amorphous InGaZnO4 (cooled at 3 K/ps), O atom (bonded to 1 In, 2 Ga and 1 Zn; 2.77 Å from the defect) at an O vacancy holding two H (charge 0; as two H on metals; the missing O was bonded to 3 Ga; nearest metals Ga at 1.6 Å, Ga at 2.1 Å, Ga at 2.8 Å, Ga at 2.9 Å and Zn at 3.3 Å)
functional: LAK on r2SCAN geometries
remark: such values missed their lab check; a learned potential made the glass; includes a lasting rearrangement of the glass; the sign means little, as η is near 1
¹⁷O C_Q: 2.62 MHz